compound	symmetry	case	functional	result
Be2CuBS4	I-42m	carriers: electrons	PBEsol, with HSE06's band energies	relative contribution of acoustic phonons to the resistivity for conduction electrons, to the nearest 5 per cent 15 %; conduction-band density-of-states mass from the HSE06 band structure 0.47 mₑ
1T-tin(IV) selenide	-	-	PBEsol, with HSE06's band energies	relative contribution of acoustic phonons to the resistivity for conduction electrons, to the nearest 5 per cent 10 %; electron transport relaxation time τe 18 fs; electron mobility μe along the most favorable axis, from full electron–phonon matrix elements 98 cm²/(V s); thermopower magnitude at an electron density of 10¹⁸ cm⁻³ from the same model 470 uV/K; conduction-band density-of-states mass from the HSE06 band structure 1.28 mₑ; in-plane electron mobility (ab plane) 98 cm²/(V s)
Sn2Rb2S3	I213	-	PBEsol, with HSE06's band energies	relative contribution of acoustic phonons to the resistivity for conduction electrons, to the nearest 5 per cent 5 %; electron transport relaxation time τe 18 fs; electron mobility μe along the most favorable axis, from full electron–phonon matrix elements 40 cm²/(V s); thermopower magnitude at an electron density of 10¹⁸ cm⁻³ from the same model 420 uV/K; conduction-band density-of-states mass from the HSE06 band structure 0.86 mₑ; acoustic scattering fraction of the p-type resistivity ρac/ρ (nearest 5%) 0.00 %
Ag3YSe3	R-3	carriers: electrons	PBEsol, with HSE06's band energies	relative contribution of acoustic phonons to the resistivity for conduction electrons, to the nearest 5 per cent 0.00 %; conduction-band density-of-states mass from the HSE06 band structure 0.17 mₑ
hexagonal InGaO3	P63/mmc	-	PBEsol, with HSE06's band energies	relative contribution of acoustic phonons to the resistivity for conduction electrons, to the nearest 5 per cent 0.00 %; electron transport relaxation time τe 50 fs; electron mobility μe along the most favorable axis, from full electron–phonon matrix elements 380 cm²/(V s); thermopower magnitude at an electron density of 10¹⁸ cm⁻³ from the same model 260 uV/K; conduction-band density-of-states mass from the HSE06 band structure 0.24 mₑ; ab-plane electron mobility μe for tetragonal, trigonal or hexagonal symmetry 380 cm²/(V s)
HgAg2SiTeS3	Cm	-	PBEsol, with HSE06's band energies	relative contribution of acoustic phonons to the resistivity for conduction electrons, to the nearest 5 per cent 5 %; electron transport relaxation time τe 41 fs; electron mobility μe along the most favorable axis, from full electron–phonon matrix elements 350 cm²/(V s); thermopower magnitude at an electron density of 10¹⁸ cm⁻³ from the same model 290 uV/K; conduction-band density-of-states mass from the HSE06 band structure 0.24 mₑ; electron mobility weighted by the density-of-states effective mass to the power 3/2 35 cm²/(V s)
chalcopyrite CuBS2	-	carriers: electrons	PBEsol, with HSE06's band energies	relative contribution of acoustic phonons to the resistivity for conduction electrons, to the nearest 5 per cent 30 %; conduction-band density-of-states mass from the HSE06 band structure 0.43 mₑ
Zn2GeSiN4	I-4	carriers: electrons	PBEsol, with HSE06's band energies	relative contribution of acoustic phonons to the resistivity for conduction electrons, to the nearest 5 per cent 5 %; conduction-band density-of-states mass from the HSE06 band structure 0.28 mₑ